Computed values

We ran r²SCAN on Zr3AsTe3 (No. 176) and found that its mass per unit volume is 5.94 g cm⁻³, its decomposition energy ΔE_d (compound minus competing phases) is 4 meV/atom, its E_coh is 4.97 eV atom⁻¹ and its density of states at the Fermi level is 0.54 per eV per atom.

We ran r²SCAN+U+rVV10 on Ni(OH)2 (No. 164) and found that its mass per unit volume is 4.07 g cm⁻³ and its decomposition energy ΔE_d (compound minus competing phases) is -15 meV/atom. In experiments on Ni(OH)2 (P-3m1), the density is 3.948 g/cm³ (β).

When Sc2NS (P63/mmc) is calculated with r²SCAN, the mass per unit volume is 3.92 g cm⁻³, the decomposition energy ΔE_d (compound minus competing phases) is 34 meV/atom and the density of states at the Fermi level is 0.42 per eV per atom.

We ran r²SCAN+rVV10 on AsSe2 (No. 5) and found that its mass per unit volume is 4.87 g cm⁻³, its decomposition energy ΔE_d (compound minus competing phases) is 15 meV/atom and its E_coh is 2.92 eV atom⁻¹.

We ran r²SCAN+rVV10 on chalcopyrite MgSnAs2 (I-42d) and found that its mass per unit volume is 4.45 g cm⁻³, its decomposition energy ΔE_d (compound minus competing phases) is -23 meV/atom and its E_coh is 3.24 eV atom⁻¹.

When Ca6NbO8 (Fm-3m) is calculated with r²SCAN, the mass per unit volume is 3.58 g cm⁻³, the decomposition energy ΔE_d (compound minus competing phases) is 53 meV/atom and the E_coh is 5.92 eV atom⁻¹.

We ran r²SCAN on cubic Y2O3 and found that its mass per unit volume is 5.02 g cm⁻³ and its E_coh is 7.22 eV atom⁻¹. Measurements on it find a density of 5.03 g/cm³ (cubic, theoretical density) and a cohesive energy of 7.2726 eV per atom (cubic, 0 K).

When Al2S3 (No. 167) is calculated with r²SCAN, the mass per unit volume is 2.89 g cm⁻³ and the E_coh is 4.42 eV atom⁻¹. In experiments on Al2S3 (R-3c), the density is 2.36 g/cm³ (γ). In experiments on Al2S3 (P61), the cohesive energy is 4.59 eV per atom (heats of formation).

When Cr2Rh2C (R-3m) is calculated with r²SCAN, the mass per unit volume is 9.43 g cm⁻³, the decomposition energy ΔE_d (compound minus competing phases) is 90 meV/atom, the E_coh is 5.12 eV atom⁻¹ and the density of states at the Fermi level is 0.72 per eV per atom.

When Nb5V (No. 12) is calculated with r²SCAN, the mass per unit volume is 8.17 g cm⁻³, the decomposition energy ΔE_d (compound minus competing phases) is 37 meV/atom, the E_coh is 6.12 eV atom⁻¹ and the density of states at the Fermi level is 1.18 per eV per atom.

When Ni2Ga (No. 194) is calculated with r²SCAN, the mass per unit volume is 9.05 g cm⁻³, the decomposition energy ΔE_d (compound minus competing phases) is 32 meV/atom, the E_coh is 4.35 eV atom⁻¹ and the density of states at the Fermi level is 0.39 per eV per atom.

We ran r²SCAN+rVV10 on BaIBr (No. 62) and found that its mass per unit volume is 5.16 g cm⁻³, its decomposition energy ΔE_d (compound minus competing phases) is -46 meV/atom and its E_coh is 4.09 eV atom⁻¹. Measurements on BaIBr (Pnma) find a density of 5.2 g/cm³ (single crystal, Eu-doped).